Computed values

[DFT-r2SCAN] (010) orthorhombic ZrGeO4 surface (Cmmm), 10.1 Å thin film: surface energy per unit area = 1.39 J/m^2